Calculated properties

DFT (r2SCAN) predicts that BaSrTi2O6 (R3m) (remark: doubtful) has a mh* (harmonic average over directions) of 1.200 m0.